DFT results

When CaOsPtSi2 (space group No. 119) is calculated with r²SCAN, the formation enthalpy is -0.84 eV per atom.